DFT results

Task: estimate the MACE-MPA-0 (machine-learned potential) result for TiMoN2 (P4/mmm, no. 123).
Answer: lowest q = 0 optical phonon frequency ν_opt (minus sign if imaginary) -162.5 cm^-1

Task: estimate the GFN1-xTB (tight binding) result for GeSi4C5 (R3m).
Answer: electron band mass 0.48 m0

Task: estimate the DFT (PBEsol) result for L12 Fe3Ga.
Answer: formation enthalpy -0.13 eV atom⁻¹

Q: What does SevenNet-0 (machine-learned potential) give for Cd3In2O6 (R3m)?
A: The second-order elastic constant C44 is 21.77 GPa.